Formula; Symmetry; Case; Theory; Remark; Result
alpha-quartz silicon dioxide; P3221; Li at an interstitial site paired with substitutional Mg on the Si site, net spin 1 μB at charge +2 and 2 μB at charge +1, in a metastable form at charge +1; DFT (r2SCAN); "it has rearranged away from the named sites; the same atoms are lower as another defect; a lower electronic state was found; one vibration describes it poorly; one charge would lose its carrier to a band; such values missed their lab check"; "effective phonon energy (charge +2, along the +2/+1 configuration coordinate) 49 meV; Huang Rhys factor (charge +1, from the geometry of charge +2) 270; effective phonon energy (charge +1, along the +2/+1 configuration coordinate) 14 meV; emission width at 0 K (electron capture at charge +2) 1.04 eV"
hydroxylated α-Al2O3(0001) slab carrying 15.3 bridging OH groups per square nanometer of surface; -; "C atom (bonded to 3 H and Al; C-Al 2.03 Å) of intact adsorbed Al2Me6, coverage 0.73 per nm²"; HSE06 ΔSCF on r2SCAN+rVV10 geometries; "not checked against measurements; partly dissociated, with a bond stretched by over 18%"; core-level C 1s binding-energy shift (relative to C bonded to 3 H and Al in gaseous Al2Me6) -1.29 eV
a-InGaZnO (In:Ga:Zn = 3:2:1); -; O atom (bonded to 3 In and 1 Zn at 2.03 to 2.25 Å), defect-free, quenched sample 5; LAK on r2SCAN geometries; "such values missed their lab check; a learned potential made the glass; the sign means little, as η is near 1"; quadrupole coupling C_Q of ¹⁷O -1.64 MHz
CH2OH/Rh(111) with 1.9 EtCp nm⁻² preadsorbed; -; 1.57 nm² cell; r2SCAN+rVV10//rev-vdW-DF2; "the same calculation in rev-vdW-DF2 missed its lab check on clean surfaces; the slab's lower magnetic state isn't used; the clean surface's cell may differ in width"; change in adsorption energy from the clean surface (positive if weaker) 0.15 eV
the aqueous cleavage of the Si-N bond of SiF3-NHSiH3 (a cluster model of silicon nitride) by water (helped by H2SO4); -; 3 further explicit waters, etchant at 1 mol/L, its parts already together, associative path; ωB97M-V/SMD//B3LYP-D4; "this method missed its lab check; no saddle was found, so a constrained structure stands in for it"; Gibbs energy of the fifth transition state relative to the separated reactants (Si-N breaks, 25 °C) 14.9 kJ/mol
surface reaction NiCl2_ad → NiCl_ad + Cl_ad on Si-terminated NiSi2(111) in the presence of 6.1 coadsorbed I per nm²; -; 1.15 nm² cell; rev-vdW-DF2; further bonds break past the saddle; "Ni-Cl distance in the transition state (breaking bond) 3.56 Å; magnitude of the transition state's imaginary frequency (rigid slab) 29 cm-1; net Bader charge on the adsorbate in the transition state -1.33 e; zero-point correction to the forward barrier 0.00 eV"
wurtzite GaN with Zn on 8.33% of the cation sites and Si on 8.33% of the cation sites; -; (0001) film at -2% biaxial strain, one quasi-random Ga40Zn4Si4N48 cell, uniform polarization reversal through the layered hexagonal structure; r2SCAN+rVV10; "this method missed its lab check; real films switch at far lower fields"; "intrinsic coercive field from the path's steepest slope (forward) 52.3 MV/cm; intrinsic coercive field from the path's steepest slope (backward) 53.0 MV/cm"
fourth transition state in the aqueous cleavage of the Si-Si bond of SiF3-SiF3 (a cluster model of silicon) by water; -; "3 further explicit waters, in pure water, associative path; at this point: H transfer"; B3LYP-D4/C-PCM; -; "Si-Si distance (bond to the leaving group) 4.193 Å; magnitude of the imaginary frequency 977 cm-1"
additional O atom in a-Ru80P20; -; in one cell, at the highest saddle of the easiest endless path, with nearby atoms Ru 1.95, Ru 2.00, Ru 2.03, Ru 2.06 Å away, without zero-point energy; PBEsol on rescaled r2SCAN geometries; "not checked against measurements; for H in metallic glasses such barriers are mostly above the measured ones; a learned potential made the glass"; activation energy of permeation (per atom, from triplet O2 gas) 0.87 eV
InMe3 adsorbed on amorphous Si3N4 with 4.3 F and 4.3 NH per nm²; -; coverage 0.86 per nm², intact; RPBE-D3//r2SCAN+rVV10; "not checked against measurements; one small patch, and a learned potential made the glass; the surface is metastable, as it has a lower form"; adsorption energy (negative if bound) -0.67 eV
amorphous In-Zn oxide (In:Zn = 2:1); -; "In atom (neighbours O at 2.01, 2.07, 2.11 and 2.44 Å; H at 1.82 Å; nearest metal Zn at 2.97 Å; 1.82 Å from the defect) at an O vacancy holding one H (charge 0; as H on metal; the missing O was bonded to 3 In; nearest metals In at 2.1 Å, In at 2.2 Å, In at 2.8 Å, In at 2.9 Å and In at 3.5 Å)"; LAK on r2SCAN geometries; "not checked against measurements; a learned potential made the glass; the structure isn't a minimum in HSE06; the isotropic part lacks core polarization; this form is never the stable one in HSE06"; "isotropic ¹¹⁵In hyperfine coupling 66.4 MHz; principal ¹¹⁵In hyperfine value (smallest in size) 61.6 MHz; principal ¹¹⁵In hyperfine value (middle in size) 62.3 MHz; principal ¹¹⁵In hyperfine value (largest in size) 75.2 MHz"
ordered Hf0.5Zr0.5O2; Pc; substitutional Ti on the Hf site paired with substitutional Ga on the Hf site, polar orthorhombic phase, Hf and Zr in alternate (001) planes, charge 0, spin 1/2, about C1 symmetry, nucleus: Ti with 7 O at 1.85 to 2.38 Å, part of the defect, 1.85 Å from the atom with the most spin; r2SCAN on HSE06 geometries; "not checked against measurements; a lower, rearranged state exists; the sign means little, as η is near 1"; quadrupole coupling eQVzz/h of ⁴⁷Ti -41.7 MHz
hydroxylated monoclinic HfO2(-111), with 2.3 terminal OH and 2.3 bridging OH per nm²; -; "band of the bend of OH bonded to two Hf (the 2nd highest in wavenumber of 3 such; one mode per cell) at the reacting site after the step O-H* + HfCl4 → O-HfCl3* + HCl, 1.3 nm² cell"; r2SCAN+rVV10; "not checked against measurements; the product may have lower forms"; infrared intensity (per cell, field normal to the surface) 18 km/mol
diamond (carbon); -; Mg at an interstitial site, charge -2, no free-carrier scattering, 1e20 defects/cm³, 300 K, relaxation-time approximation; r2SCAN + T-matrix and Boltzmann transport; this method missed its lab check on dopants that give free carriers; "phonon frequency (below which 50% of the heat is carried) 3.7 THz; phonon mean free path (below which 50% of the heat is carried) 2500 nm"
gaseous Co(CH3N(CH3)NH)Cl; -; -; ωB97M-V//ωB97X-D3(BJ); -; ground-state spin multiplicity 4
tungsten disulphide; -; primary W recoil, 2H polytype, bonded to 6 S, 150-atom cell at 0 K, at r2SCAN+rVV10's lattice, kicked along [-1 0.73 0.27 -0.02], 55° from pointing at a bonded neighbour, on a line that passes 0.8 Å from the W atom 3.1 Å ahead; r2SCAN molecular dynamics; -; "farthest excursion of the struck atom (after a recoil of 35.7 eV) 2.28 Å; farthest excursion of the struck atom (after a recoil of 42.8 eV) 2.69 Å; farthest excursion of the struck atom (after a recoil of 46.9 eV) 2.90 Å; farthest excursion of the struck atom (after a recoil of 51.4 eV) 3.06 Å"